{"formula": "bare W(110) slab", "case": "surface W atom (bonded to 10 W, and to N of the adsorbate; 0.1 Å above the adsorbate-free surface's top heavy atom; one of 2 alike) beside the adsorbed product of the step NH3 → NH2* + H* (NH3 dissociates at a bond to H), coverage 0.88 per nm²", "xc": "r2SCAN+rVV10", "remark": "the product may have lower forms", "smallest bonded W–W distance [Å]": 2.72, "longest W–W bond length [Å]": 3.19, "surface–adsorbate W–N bond length [Å]": 2.16}